Calculated properties

1. hydrogen-free a-SiOC containing 9 at.% carbon (Si₄₂C₁₀O₆₄ cell), reaction Si-C + HF → Si-F + H-C of one molecule with one Si-C bond, 3 typical bonds, averaged: PBE0-D3(BJ) on r2SCAN+rVV10 geometries (remark: barely checked against measurements; the glass is a bond-switching model; probably about 0.2 eV too low, to judge by coupled cluster on molecules) E_TS (vs. free gas + empty glass) 2.18 eV, activation energy relative to the molecule's lowest-energy state next to the bond 2.26 eV
2. Si(100)-(2×1), with one Cl on each dimer atom, reaction AsH3 → AsH2* + H* (opening one of the surface's Si-Si bonds), 1.18 nm² cell, gas at 10 Pa: transition-state theory on r2SCAN+rVV10 (remark: this method missed its lab check on sticking probabilities; the product can fall back, so it assumes a further step that takes 1 s; with estimated vibrations) log10 of the net turnover frequency in s⁻¹ at 150 °C, neglecting competing reactions -21.5, log10 of the net turnover frequency in s⁻¹ at 250 °C, neglecting competing reactions -17.3, log10 of the net turnover frequency in s⁻¹ at 350 °C, neglecting competing reactions -15.6, log10 of the net turnover frequency in s⁻¹ at 450 °C, neglecting competing reactions -15.2
3. CHNH₂(ads) → CNH₂(ads) + H(ads) on Si-terminated PtSi(011) (axes b < a < c): harmonic transition-state theory on r2SCAN+rVV10//rev-vdW-DF2 (remark: the same calculation in rev-vdW-DF2 missed its lab check on barriers; the surface itself rearranges) 300 °C reverse rate constant per site at unit coverages, log10(k/s⁻¹) 1.0
4. gaseous TiCpCl2, name: dichloro(cyclopentadienyl)titanium: ωB97X-D3(BJ) vibrational zero-point energy 2.399 eV
5. gas-phase dissociative electron attachment e⁻ + SiMe2(iPr) → SiMe2 + iPr⁻: PBE0-D3(BJ)//ωB97X-D3(BJ) (remark: not checked against measurements) thermodynamic threshold energy at 0 K 2.85 eV
6. gas-phase reaction SiHBrI⁻ → SiBrI⁻ + H: ωB97M-V//ωB97X-D3(BJ) (remark: not checked against measurements) dissociation energy at 0 K 3.18 eV
7. the gas-phase abstraction RhCl(CO)2 + CH3 → Rh(CO)2 + CH3Cl: ωB97X-D3(BJ) Rh–Cl bond distance (reacting bond, first reactant) 2.24 Å, Mayer bond index for the Rh-Cl bond that reacts in the first reactant 0.84, Rh Hirshfeld charge (first reactant) 0.27 e
8. W impurity at the bcc-Mo Σ11(332)[1-10] STGB, one impurity atom per 0.93 nm²: r²SCAN (remark: this method missed its lab check) segregation energy at the most stable site, relative to a substitutional site in bulk Mo (negative = favorable segregation) 0.01 eV
9. α-quartz SiO2(0001) with 9.7 geminal silanols per nm², after replacing 6.3 OH per nm² by Cl, removal of one surface atom as SiCl4(g), 1.44 nm² cell: RPBE//r2SCAN+rVV10 (remark: not checked against measurements; an upper bound) minimum removal energy over the sites sampled, any ligands coming from the surface 2.52 eV
10. fluorosilicate glass (SiOF) with 7% F (modelled as Si36F8O68), reaction Si-F + H2O → Si-OH + HF of one molecule with one Si-F bond, at one 1.58 Å bond picked for a low product, with the attacked Si bonded to 1 F and 3 O, and the leaving F to 1 Si: PBE0-D3(BJ) on r2SCAN+rVV10 geometries (remark: the glass is a bond-switching model) calculated zone-center band gap of the bare supercell before adding the molecule 8.47 eV, calculated Γ-point band gap of the supercell in the pre-reaction complex 7.60 eV, calculated zone-centre energy gap of the cell at the reaction's saddle point 8.38 eV, calculated E_g(Γ) of the product cell 8.31 eV
11. amorphous Al₂O₃ surface at a coverage of 7.2 OH per nm², F atom (bonded to Al of the surface) of reacted XeF2 (split into Xe (with no bond to the surface) and 2 × F (on Al)), 0.90 nm⁻² coverage: r2SCAN ΔSCF on r2SCAN+rVV10 geometries (remark: its lab check passed, but had no case like this; one small patch, and a learned potential made the glass; the surface is metastable, as it has a lower form; other products may be lower) F 1s core ionization energy (relative to the vacuum level of the surface with no adsorbate, calibrated using one experimental peak) 689.85 eV
12. clean (110) facet of W, reaction [C5H4N]* + Ru(tmm)(CO)3 → [C5H4N]Ru(tmm)(CO)2* + CO (Ru(tmm)(CO)3 = tricarbonyl(trimethylenemethane)ruthenium) at a full inhibitor layer of pyridine (bound by pyridine → C5H4N* + ½ H2; 4.7 per nm²), less one molecule per cell,, in-plane cell area 1.48 nm², pressure of the gas 10 Pa: transition-state theory on optB88-vdW//r2SCAN+rVV10 (remark: not checked against measurements; a structure isn't fully relaxed; an upper limit; from a constrained structure, not a true saddle; the true top may be higher; with estimated vibrations) log10 of the rate constant from the adsorbed state in s⁻¹ at 250 °C -0.7
13. Cl/Al(111) with 1.2 Cl atoms nm⁻² adsorbed on the originally clean surface, 0.83 nm² surface cell: r2SCAN+rVV10 mean net atomic charge (Bader) before modification, surface Al that gains 1 added Cl neighbours 0.01 e, ⟨q_Bader⟩ after modification, surface Al coordinated by 1 added Cl 0.86 e, starting mean length of the surviving Al–Al back bonds at surface Al to which 1 added Cl will be bonded 2.833 Å, average backbond length to Al after the modification for surface Al bound to 1 of the added Cl (intact backbonds only) 2.948 Å
14. Si dangling bond back-bonded to three C atoms near the Al₂O₃/4H-SiC(0001) interface, 0.8 Å into the 4H-SiC from interface 1, the Si face, (0001), of 4H-SiC against Al2O3, total charge 0, reaction: Si• + H2O → Si-OH + H: r2SCAN+rVV10 + transition-state theory with a kT/h prefactor (remark: one path at one site in one model; an end point may not be fully relaxed; more than one step, with one saddle converged; not checked against measurements) log10 of the ZPE-corrected forward rate constant in s⁻¹ at 125 °C 9.9, log10 of the ZPE-corrected forward rate constant in s⁻¹ at 400 °C 11.4
15. C-for-Si substitution at the CSL interface of B20 CoSi(001) and TiN(111) (N-terminated), 1 solute per 1.15 nm², 6:15 surface unit cell match, twist angle 0°, TiN strain 1.5% and -2.4%: GGA-PBEsol (remark: the same calculation in r2SCAN missed its lab check; an idealized interface, with no sites tried inside the TiN; the interface was relaxed in a higher electronic state) solute-induced change in the work of separation per solute atom in the Rice-Wang model, solute on the TiN side after fracture (negative = embrittling) 1.61 eV
16. breakup of surface-bound CH₃NH into surface-bound CH₂NH and H fragments on (021)-oriented, Si-terminated C49 TiSi₂ (crystal axes chosen so that a < c < b): optB88-vdW//rev-vdW-DF2 (remark: the same calculation in rev-vdW-DF2 missed its lab check) transition-state energy relative to the adsorbed reactant 1.54 eV
17. gas-phase reaction InCl2Br → InClBr + Cl: ωB97M-V//PBE0-D3(BJ) (remark: not checked against measurements) bond dissociation enthalpy, ΔH_298 360.3 kJ/mol, G(products) − G(reactants) at 298 K and 1 bar 319 kJ/mol, G(products) − G(reactants) at 500 K and 1 bar 290 kJ/mol, G(products) − G(reactants) at 700 K and 1 bar 261 kJ/mol
18. an isolated pair of neutral Ne and Tl atoms, lowest electronic state found, relative to the separate atoms: scalar-relativistic LDA (remark: not checked against measurements; lacks spin-orbit coupling, which matters here) interatomic potential energy U(r) at r = 2.6 Å 0.012 eV, interatomic potential energy U(r) at r = 2.8 Å -0.039 eV, interatomic potential energy U(r) at r = 3 Å -0.050 eV
19. [InF₃(H₂O)₄] in aqueous solution, singlet complex with a pentagonal-bipyramidal structure: ωB97M-V/SMD//B3LYP-D4 with no outer waters energy of the highest occupied molecular orbital -11.771 eV, lowest unoccupied molecular orbital (LUMO) energy (state may be diffuse) 0.195 eV, Gibbs energy of solvation in a continuum solvent -189.1 kJ/mol, dipole magnitude 7.77 D
20. beta-Si3N4 (P63/m), Fe on Si's site, charge +1, spin 5/2, about Cs symmetry, nucleus: N with 2 Si at 1.74 Å and 1 Fe at 1.85 Å, 1.85 Å from the atom with the most spin: r2SCAN on HSE06 geometries (remark: a state with opposed spins is lower; not HSE06's ground state) quadrupolar coupling constant C_Q for nitrogen-14 2.04 MHz, atomic spin population (Voronoi partitioning) 0.018 electrons
21. gas-phase reaction TiCl3(NH2) → TiCl3 + NH2: ωB97M(2)//PBE0-D3(BJ) (remark: not checked against measurements) bond dissociation enthalpy, ΔH_298 335.9 kJ/mol
22. gaseous bis(acetylacetonato)tin (Sn(acac)2), C atom (bonded to 3 H and C; one of 4 alike), isolated molecule: HSE06 ΔSCF on r2SCAN+rVV10 geometries C 1s binding energy (referenced to the vacuum level, calibrated to one measured line) 290.59 eV, C 1s core-level shift with respect to C bound to 4 H atoms in gaseous CH₄ -0.25 eV
23. rs-GaN with 12.5 cation% Zn and 12.5 cation% Hf, stress-free, Ga₃₆Zn₆Hf₆N₄₈ SQS supercell, one configuration: HSE06 on r2SCAN+rVV10 geometries (remark: not checked against measurements) E_VBM − E_VBM(wurtzite), aligned at the anions -0.01 eV, E_CBM − E_CBM(wurtzite), aligned at the anions -0.27 eV
24. elementary step CH₃N(CH)CH₃* + * → CH₃N(C)CH₃* + H* on Cu(111): rev-vdW-DF2 (remark: not checked against measurements) ΔE of reaction with adsorbates at infinite separation -0.04 eV